Computed values

Calculations on the neutral H interstitial in CsFeF₃ (#221) (supercell of 35 atoms) with GGA-PBEsol yield a density of states within about 0.4 eV of the Fermi level of 0.647 states/eV per atom, a spin polarisation near the Fermi level of -100 %, a net spin moment of the cell of 29 μB and a largest spin moment on one atom of 3.554 μB. With r²SCAN, we obtain for Fr₃Bi (#225) a lattice constant a of 9.595 Å, a density of 6.602 g/cm³, a mean distance to the nearest neighbour of 4.155 Å and a shortest distance between two atoms of 4.155 Å.